With r²SCAN, we obtain for Ta4Nb3WIr2 in Amm2, No. 38 a ρ of 15.38 g/cm^3, an average nearest-neighbor distance of 2.778 angstrom, an a of 4.609 angstrom, a lattice constant b of 4.610 angstrom, a lattice parameter c of 15.97 angstrom and a mean bond length at the W site for 14-fold coordination of 2.994 angstrom.

Calculations on MoWPt4Ni3 in Cm with r²SCAN yield a ρ of 16.68 g/cm^3, an average nearest-neighbor distance of 2.597 angstrom, an a of 8.611 angstrom, a lattice constant b of 3.786 angstrom, a lattice parameter c of 7.990 angstrom and a conventional unit cell angle β of 109.1 deg.

With r²SCAN, we obtain for Zn4Cd3InGa4 in I4mm a ρ of 7.295 g/cm^3, an average nearest-neighbor distance of 2.661 angstrom, an a of 5.614 angstrom, a lattice parameter c of 14.34 angstrom, a mean bond length at the In site for 5-fold coordination of 2.914 angstrom and a mean bond length at the Cd site for 5-fold coordination of 2.920 angstrom.

Calculations on Al2B2PSb2As in Cm, No. 8 with r²SCAN yield a ρ of 4.412 g/cm^3, an average nearest-neighbor distance of 2.237 angstrom, a mean bond length at the As site for 4-fold coordination of 2.307 angstrom and a mean bond length at the Sb site for 4-fold coordination of 2.469 angstrom.

With r²SCAN, we obtain for LuCu2O4 in I4_1/a, No. 88 a ρ of 8.222 g/cm^3, an average nearest-neighbor distance of 1.940 angstrom, an a of 5.576 angstrom, a lattice parameter c of 9.510 angstrom and a mean bond length at the Lu site for 8-fold coordination of 2.335 angstrom.

With r²SCAN, we obtain for In3AlP2SbAs in Cm, No. 8 a ρ of 4.824 g/cm^3, an average nearest-neighbor distance of 2.517 angstrom, an a of 8.522 angstrom, a lattice constant b of 8.462 angstrom, a lattice parameter c of 6.016 angstrom and a conventional unit cell angle β of 90.31 deg.

Calculations on CaPb4TeSe4 in I4/m with HSE yield a ρ of 7.274 g/cm^3, an average nearest-neighbor distance of 3.017 angstrom, an a of 9.825 angstrom, a lattice parameter c of 6.207 angstrom, a mean bond length at the Te site for 6-fold coordination of 3.171 angstrom and a mean bond length at the Se site for 6-fold coordination of 3.092 angstrom.

With r2SCAN+D3(BJ), we obtain for NbSn2Se6 in C2/m, No. 12 a ρ of 5.844 g/cm^3, an average nearest-neighbor distance of 2.638 angstrom, an a of 13.97 angstrom, a lattice constant b of 3.699 angstrom, a lattice parameter c of 9.090 angstrom and a conventional unit cell angle β of 103.4 deg.

Calculations on HfZr2CoNi2Al3 in Amm2 with r²SCAN yield a ρ of 7.296 g/cm^3, an average nearest-neighbor distance of 2.558 angstrom, an a of 3.512 angstrom, a lattice constant b of 11.76 angstrom, a lattice parameter c of 6.817 angstrom and a mean bond length at the Zr site for 11-fold coordination of 2.862 angstrom.

With r²SCAN, we obtain for In2CuGa in P4/mmm, No. 123 a ρ of 7.698 g/cm^3, an average nearest-neighbor distance of 2.985 angstrom, a mean bond length at the In site for 12-fold coordination of 3.030 angstrom and a mean bond length at the Cu site for 12-fold coordination of 3.030 angstrom.

With GGA-PBEsol, we obtain for WPO4F in C2/c a ρ of 5.312 g/cm^3, an average nearest-neighbor distance of 1.665 angstrom and a mean bond length at the W site for 6-fold coordination of 1.982 angstrom.

With r²SCAN, we obtain for Mo2AsP2 in Cm, No. 8 a ρ of 6.787 g/cm^3, an average nearest-neighbor distance of 2.417 angstrom, an a of 12.86 angstrom, a lattice constant b of 3.228 angstrom, a lattice parameter c of 9.441 angstrom and a conventional unit cell angle β of 124.9 deg.

Calculations on BaLaAgO4 in I4mm, No. 107 with r²SCAN yield a ρ of 6.849 g/cm^3, an average nearest-neighbor distance of 2.194 angstrom and a mean bond length at the Ag site for 6-fold coordination of 2.135 angstrom.

Calculations on Ta3FeCo7Sn in R3m, No. 160 with GGA-PBEsol yield a ρ of 12.57 g/cm^3, an average nearest-neighbor distance of 2.461 angstrom, an a of 4.748 angstrom, a lattice parameter c of 22.92 angstrom, a mean bond length at the Fe site for 6-fold coordination of 2.314 angstrom and a mean bond length at the Co site for 6-fold coordination of 2.370 angstrom.

With r²SCAN, we obtain for Sc3Hf in Pmmn a ρ of 5.446 g/cm^3, an average nearest-neighbor distance of 3.169 angstrom, an a of 5.103 angstrom, a lattice constant b of 6.572 angstrom, a lattice parameter c of 5.698 angstrom and a mean bond length at the Hf site for 12-fold coordination of 3.230 angstrom.

Calculations on Pd4Ni in I4/m, No. 87 with r²SCAN yield a ρ of 11.28 g/cm^3, an average nearest-neighbor distance of 2.698 angstrom, an a of 6.087 angstrom, a lattice parameter c of 3.849 angstrom and a mean bond length at the Pd site for 12-fold coordination of 2.724 angstrom.

Calculations on Cr16CoNi in C2/m, No. 12 with r²SCAN (remark: doubtful) yield a ρ of 7.737 g/cm^3, an average nearest-neighbor distance of 2.435 angstrom, an a of 8.946 angstrom, a lattice constant b of 8.486 angstrom, a lattice parameter c of 5.660 angstrom and a conventional unit cell angle β of 108.5 deg.

Calculations on AlIn2Si3C3N3 in P31m with r²SCAN yield a ρ of 4.905 g/cm^3, an average nearest-neighbor distance of 1.879 angstrom, an a of 5.548 angstrom, a lattice parameter c of 5.321 angstrom, a mean bond length at the Al site for 4-fold coordination of 1.910 angstrom and a mean bond length at the In site for 4-fold coordination of 2.145 angstrom.

Calculations on Pb4ZnCdSn2Te8 in I4/mmm with r²SCAN yield a ρ of 7.230 g/cm^3, an average nearest-neighbor distance of 3.045 angstrom, an a of 6.399 angstrom, a lattice parameter c of 25.40 angstrom, a mean bond length at the Cd site for 6-fold coordination of 3.187 angstrom and a mean bond length at the Zn site for 6-fold coordination of 3.046 angstrom.

With r²SCAN, we obtain for LaLuNi2Sn in Cmmm a ρ of 8.958 g/cm^3, an average nearest-neighbor distance of 2.741 angstrom, an a of 10.24 angstrom, a lattice constant b of 10.65 angstrom, a lattice parameter c of 3.740 angstrom and a mean bond length at the La site for 6-fold coordination of 2.911 angstrom.

With r²SCAN, we obtain for Mg8SiGe3O16 in Pm, No. 6 a ρ of 3.863 g/cm^3, an average nearest-neighbor distance of 1.820 angstrom, an a of 4.870 angstrom, a lattice constant b of 5.999 angstrom, a lattice parameter c of 10.25 angstrom and a conventional unit cell angle β of 90.04 deg.

Calculations on Ni12AlAgCu2 in P-1, No. 2 with r²SCAN yield a ρ of 8.989 g/cm^3, an average nearest-neighbor distance of 2.447 angstrom, an a of 4.320 angstrom, a lattice constant b of 6.635 angstrom, a lattice parameter c of 6.650 angstrom and a mean bond length at the Ag site for 12-fold coordination of 2.559 angstrom.

With r²SCAN, we obtain for La4Y2Sn3N2 in Imm2, No. 44 a ρ of 5.966 g/cm^3, an average nearest-neighbor distance of 2.638 angstrom, an a of 4.898 angstrom, a lattice constant b of 4.907 angstrom, a lattice parameter c of 25.88 angstrom and a ⟨dNN⟩ for La of 2.480 angstrom.

Calculations on Pt4TiSi3 in Cmm2, No. 35 with r²SCAN yield a ρ of 12.65 g/cm^3, an average nearest-neighbor distance of 2.510 angstrom and a lattice parameter c of 5.127 angstrom.